Task: estimate the DFT-PBE result for the (11-20) surface of In2PSb (P3m1) (4.4 Å film).
Answer: average nearest-neighbour interatomic distance 2.594 Å, z_max − z_min of the slab's atomic positions 3.206 Å and closest atom–atom distance 2.517 Å

Task: estimate the SevenNet-0+D3(BJ) (machine-learned potential) result for TaNb3As4O20 (Pm).
Answer: volume per atom 16 Å³/atom

Q: What does DFT-PBE give for the (010) facet of TaNb2CN2 (Imm2) (t_film = 6.6 Å)?
A: The work function is 3.2 eV.

Task: estimate the DFT (LDA) result for the (110) surface of MnAu4 (I4/m) (4.5 Å film).
Answer: work function 5.1 eV

Q: What does optB88-vdW give for SnSi4C3Ge2 (P3m1)?
A: The D(E) averaged from about 0.4 eV below to about 0.4 eV above E_F is 0.122 states/eV per atom.

Task: estimate the PBE0@PBE result for the neutral Al_Ga defect in Li2GaAlTe4 (I-4) (cell size N_atoms = 32).
Answer: computed maximum gap around the Fermi energy 3.130 eV and computed occupied-unoccupied gap 3.130 eV

Q: What does DFT-PBE give for GaAlNAs (P3m1)?
A: The D(E) averaged from about 0.4 eV below to about 0.4 eV above E_F is 0.133 states/eV per atom.

Task: estimate the DFT-r2SCAN result for the (010) surface of TiPtSiGe (Pmc21) (13.1 Å film) (remark: doubtful: it includes the strain energy of another functional's geometry).
Answer: surface energy γ 1.5 J m-2

Q: What does DFT-PBEsol give for the (100) surface of InAl2P2As (Imm2) (8.0 Å film)?
A: The surface energy γ is 0.8 J m-2.

Task: estimate the HSE06@PBE result for the neutral V_Se defect (site 2 of 2) in ordered CdSe0.5Te0.5 (P2) (cell size N_atoms = 24).
Answer: computed maximum gap around the Fermi energy 1.534 eV and computed occupied-unoccupied gap 1.534 eV

Q: What does DFT-PBE give for the neutral V_O defect (3-fold site) in titanium(IV) oxide (Pnma) (cell size N_atoms = 24)?
A: The average outward movement of the atoms coordinating the defect site is 0.006 Å and the largest host-atom relaxation distance is 0.323 Å.

Q: What does DFT-PBE give for the (11-20) surface of TiCoNi2Al2 (P3m1) (8.2 Å film)?
A: The D(E) averaged from about 0.2 eV below to about 0.2 eV above E_F is 0.747 states/eV per atom.

Task: estimate the PBE+D3(BJ) result for As substituting for Te (site 2 of 4) in InGa3Te4 (P3m1) (1 in 16).
Answer: length of lattice vector a 4.143 Å, c-axis length 16.36 Å, mean distance between the dopant and its 3 nearest neighbours 2.602 Å and volume change per atom -2.125 %

Task: estimate the DFT-PBEsol result for the (100) facet of MnP-type nickel monogermanide (t_film = 5.3 Å).
Answer: D(E) averaged from about 0.2 eV below to about 0.2 eV above E_F 0.664 states/eV per atom

Task: estimate the DFT (LDA) result for the (110) surface of zinc-blende GaAs (F-43m) (10.2 Å film).
Answer: E_vac − E_CBM 4.4 eV
Measurements on it find an electron affinity of 4.07 eV (single crystal, (110) face, photoelectric threshold minus gap).

Task: estimate the PET-OMat-S (machine-learned potential) result for the (100) surface of IrNiGeSi (Pmn21) (7.1 Å film).
Answer: surface energy γ 1.6 J m-2